optB88-vdW on rev-vdW-DF2 geometries run on bare anatase TiO₂(101) slab, ordered monolayer of the carboxylic acid C8H8O2 (R-COOH → RCOO* + H*, R = benzyl, H* on a surface anion) (remark: not checked against measurements; a small difference, which magnifies errors) finished: differential reaction energy per molecule from 2.58 to 3.45 molecules/nm² (negative = favorable) = -1.9 eV, differential reaction energy per molecule from 3.45 to 5.17 molecules/nm² (negative = favorable) = -1.0 eV
optB88-vdW on rev-vdW-DF2 geometries run on bare Ta(110), ordered monolayer of the thiol C6HF5S (R-SH → RS* + ½ H2, R = pentafluorophenyl) (remark: not checked against measurements; a small difference, which magnifies errors; at one density or more, a packing with broken molecules is lower, so the layer may not last) finished: differential reaction energy per molecule from 3.72 to 4.35 molecules/nm² (negative = favorable) = -3.2 eV
rev-vdW-DF2 run on hydroxylated m-HfO₂(1̄11) (terminal OH: 2.3 per nm², bridging OH: 2.3 per nm²), ordered monolayer of the silanetriol C12H28O3Si (O-H* + R-Si(OH)3 → O-Si(OH)2R* + H2O, R = dodecyl) (remark: not checked against measurements; the silanes aren't cross-linked; a small difference, which magnifies errors; at one density or more, protons moved, so the layer isn't quite the equation's product; at one density or more, includes a rearrangement of the surface) finished: differential reaction energy per molecule from 2.29 to 4.58 molecules/nm² (negative = favorable) = -1.3 eV
optB88-vdW on rev-vdW-DF2 geometries run on clean tetragonal W₂N(001) with the β-Mo₂N structure, ordered monolayer of the amine C12H27N (R-NH2 → RNH2*, R = dodecyl) (remark: not checked against measurements; the uncoated surface has a lower, rebuilt form; a small difference, which magnifies errors) finished: differential reaction energy per molecule from 3.64 to 5.46 molecules/nm² (negative = favorable) = -2.4 eV
optB88-vdW on rev-vdW-DF2 geometries run on Si(110), with one H on each top Si atom, ordered monolayer of the alkene C12H7F17 (Si-H* + R-CH=CH2 → Si-CH2CH2R*, R = 1H,1H,2H,2H-perfluorodecyl) (remark: not checked against measurements; a small difference, which magnifies errors) finished: differential reaction energy per molecule from 2.39 to 3.19 molecules/nm² (negative = favorable) = -2.6 eV
r²SCAN+rVV10 on rev-vdW-DF2 geometries run on bare MgO(100), ordered monolayer of the thiol C10H5F17S (R-SH → RS* + H*, R = 1H,1H,2H,2H-perfluorodecyl, H* on a surface anion) (remark: not checked against measurements; a small difference, which magnifies errors; at one density or more, protons moved, so the layer isn't quite the equation's product) finished: differential reaction energy per molecule from 2.84 to 3.25 molecules/nm² (negative = favorable) = -1.6 eV, differential reaction energy per molecule from 3.25 to 3.79 molecules/nm² (negative = favorable) = -2.3 eV
optB88-vdW on rev-vdW-DF2 geometries run on 4H-SiC(0001), with one OH on each top Si atom, ordered monolayer of the aminosilane C16H21NSi (O-H* + R-SiMe2(NMe2) → O-SiMe2R* + HNMe2, R = biphenyl-4-yl) (remark: not checked against measurements; on the hexagonally stacked one of this polytype's two terraces; a small difference, which magnifies errors; at one density or more, the reference surface relaxed to a lower form) finished: differential reaction energy per molecule from 2.04 to 2.44 molecules/nm² (negative = favorable) = 0.8 eV
r²SCAN+rVV10 on rev-vdW-DF2 geometries run on bare CoSi2(111), ending in a Si-Co-Si trilayer, ordered monolayer of the thiol C18H38S (R-SH → RS* + ½ H2, R = octadecyl) (remark: not checked against measurements; a small difference, which magnifies errors) finished: differential reaction energy per molecule from 3.28 to 4.10 molecules/nm² (negative = favorable) = -2.5 eV, differential reaction energy per molecule from 4.10 to 5.47 molecules/nm² (negative = favorable) = 2.0 eV
BEEF-vdW on rev-vdW-DF2 geometries run on bare (110)-oriented NiAl surface, ordered monolayer of the phosphonic acid C18H39O3P (R-PO(OH)2 → RPO3H* + ½ H2, R = octadecyl) (remark: not checked against measurements; a small difference, which magnifies errors) finished: differential reaction energy per molecule from 3.46 to 4.33 molecules/nm² (negative = favorable) = -4.5 eV
optB88-vdW on rev-vdW-DF2 geometries run on bare tetragonal SrTiO3(001), SrO-ended, ordered monolayer of the alcohol C18H38O (R-OH → RO* + H*, R = octadecyl, H* on a surface anion) (remark: not checked against measurements; a small difference, which magnifies errors) finished: differential reaction energy per molecule from 3.30 to 4.95 molecules/nm² (negative = favorable) = -3.3 eV
r²SCAN+rVV10 on rev-vdW-DF2 geometries run on bare Ti(0001) surface, ordered monolayer of the thiol C10H5F17S (R-SH → RS* + ½ H2, R = 1H,1H,2H,2H-perfluorodecyl) (remark: not checked against measurements; r2SCAN+rVV10's magnetism here may be an artefact; a small difference, which magnifies errors; at one density or more, without spin, though the layer may be magnetic) finished: differential reaction energy per molecule from 2.25 to 2.69 molecules/nm² (negative = favorable) = -3.8 eV, differential reaction energy per molecule from 2.69 to 3.37 molecules/nm² (negative = favorable) = -2.7 eV
BEEF-vdW on rev-vdW-DF2 geometries run on bare rutile GeO2(110), ordered monolayer of the carboxylic acid C5H10O2 (R-COOH → RCOO* + H*, R = butyl, H* on a surface anion) (remark: not checked against measurements; sensitive to the slab's thickness; a small difference, which magnifies errors) finished: differential reaction energy per molecule from 2.80 to 3.74 molecules/nm² (negative = favorable) = -1.1 eV
r²SCAN+rVV10 on rev-vdW-DF2 geometries run on bare Ni(111) surface, ordered monolayer of the carboxylic acid C13H10O2 (R-COOH → RCOO* + ½ H2, R = biphenyl-4-yl) (remark: not checked against measurements; a small difference, which magnifies errors) finished: differential reaction energy per molecule from 3.21 to 3.85 molecules/nm² (negative = favorable) = -2.6 eV, differential reaction energy per molecule from 3.85 to 4.81 molecules/nm² (negative = favorable) = -2.0 eV
optB88-vdW on rev-vdW-DF2 geometries run on bare hexagonal La2O3(0001), ordered monolayer of the phosphonic acid C10H6F17O3P (R-PO(OH)2 → RPO3H* + H*, R = 1H,1H,2H,2H-perfluorodecyl, H* on a surface anion) (remark: not checked against measurements; a small difference, which magnifies errors; at one density or more, protons moved, so the layer isn't quite the equation's product; at one density or more, includes a rearrangement of the surface) finished: differential reaction energy per molecule from 2.49 to 2.99 molecules/nm² (negative = favorable) = -5.1 eV, differential reaction energy per molecule from 2.99 to 3.74 molecules/nm² (negative = favorable) = -4.0 eV
r²SCAN+rVV10 on rev-vdW-DF2 geometries run on bare Pt(111) surface, ordered monolayer of the thiol C2H6S (R-SH → RS* + ½ H2, R = ethyl) (remark: not checked against measurements; a small difference, which magnifies errors) finished: differential reaction energy per molecule from 3.75 to 4.28 molecules/nm² (negative = favorable) = -1.6 eV, differential reaction energy per molecule from 4.28 to 5.00 molecules/nm² (negative = favorable) = -1.4 eV
optB88-vdW on rev-vdW-DF2 geometries run on uncovered (110) surface of SnO₂ with the rutile structure, ordered monolayer of the phosphonic acid C12H11O3P (R-PO(OH)2 → RPO3H* + H*, R = biphenyl-4-yl, H* on a surface anion) (remark: not checked against measurements; sensitive to the slab's thickness; a small difference, which magnifies errors; at one density or more, a proton has passed between the heads, so the equation gives their average form; at one density or more, protons moved, so the layer isn't quite the equation's product) finished: differential reaction energy per molecule from 2.33 to 3.11 molecules/nm² (negative = favorable) = -3.1 eV
rev-vdW-DF2 run on bare (101̄0)-oriented GaN surface, ordered monolayer of the phosphonic acid C2H7O3P (R-PO(OH)2 → RPO3H* + H*, R = ethyl, H* on a surface anion) (remark: not checked against measurements; a small difference, which magnifies errors; at one density or more, protons moved, so the layer isn't quite the equation's product) finished: differential reaction energy per molecule from 2.43 to 3.04 molecules/nm² (negative = favorable) = -5.8 eV, differential reaction energy per molecule from 3.04 to 4.06 molecules/nm² (negative = favorable) = -1.7 eV
optB88-vdW on rev-vdW-DF2 geometries run on bare (101̄0)-oriented AlN surface, ordered monolayer of the phosphonic acid C11H25O4P (R-PO(OH)2 → RPO3H* + H*, R = 11-hydroxyundecyl, H* on a surface anion) (remark: not checked against measurements; a small difference, which magnifies errors; at one density or more, protons moved, so the layer isn't quite the equation's product) finished: differential reaction energy per molecule from 2.59 to 3.24 molecules/nm² (negative = favorable) = -8.0 eV
optB88-vdW on rev-vdW-DF2 geometries run on bare (110)-oriented RuO₂ surface, ordered monolayer of the carboxylic acid C7H6O2 (R-COOH → RCOO* + H*, R = phenyl, H* on a surface anion) (remark: not checked against measurements; r2SCAN+rVV10's magnetism here may be an artefact; a small difference, which magnifies errors; at one density or more, not every molecule is bonded to the surface; at one density or more, protons moved, so the layer isn't quite the equation's product; at one density or more, without spin, though the layer may be magnetic) finished: differential reaction energy per molecule from 3.40 to 5.10 molecules/nm² (negative = favorable) = -1.5 eV
r²SCAN+rVV10 on rev-vdW-DF2 geometries run on bare Nb(110), ordered monolayer of the carboxylic acid C9H18O2 (R-COOH → RCOO* + ½ H2, R = octyl) (remark: not checked against measurements; a small difference, which magnifies errors; at one density or more, a carboxylate has bent over, and binds through its carbon too) finished: differential reaction energy per molecule from 3.72 to 4.34 molecules/nm² (negative = favorable) = -3.5 eV, differential reaction energy per molecule from 4.34 to 5.21 molecules/nm² (negative = favorable) = -2.9 eV
BEEF-vdW on rev-vdW-DF2 geometries run on bare (100)-oriented TiC surface, ordered monolayer of the amine C8H19N (R-NH2 → RNH2*, R = octyl) (remark: not checked against measurements; a small difference, which magnifies errors) finished: differential reaction energy per molecule from 3.57 to 4.29 molecules/nm² (negative = favorable) = -1.1 eV, differential reaction energy per molecule from 4.29 to 5.36 molecules/nm² (negative = favorable) = -0.8 eV
rev-vdW-DF2 run on bare Ir(111) surface, ordered monolayer of the carboxylic acid C8H8O2 (R-COOH → RCOO* + ½ H2, R = benzyl) (remark: not checked against measurements; a thicker slab probably binds a little more strongly; a small difference, which magnifies errors) finished: differential reaction energy per molecule from 3.93 to 4.49 molecules/nm² (negative = favorable) = 0.5 eV, differential reaction energy per molecule from 4.49 to 5.24 molecules/nm² (negative = favorable) = 0.0 eV
r²SCAN+rVV10 on rev-vdW-DF2 geometries run on bare Rh(111) surface, ordered monolayer of the phosphonic acid C8H19O3P (R-PO(OH)2 → RPO3* + H2, R = octyl) (remark: not checked against measurements; a small difference, which magnifies errors) finished: differential reaction energy per molecule from 3.22 to 4.02 molecules/nm² (negative = favorable) = -1.8 eV, differential reaction energy per molecule from 4.02 to 4.60 molecules/nm² (negative = favorable) = -1.5 eV
optB88-vdW on rev-vdW-DF2 geometries run on bare (100)-oriented TiN surface, ordered monolayer of the carboxylic acid C7HF5O2 (R-COOH → RCOO* + ½ H2, R = pentafluorophenyl) (remark: not checked against measurements; a small difference, which magnifies errors) finished: differential reaction energy per molecule from 2.80 to 3.20 molecules/nm² (negative = favorable) = -3.5 eV, differential reaction energy per molecule from 3.20 to 3.74 molecules/nm² (negative = favorable) = -3.6 eV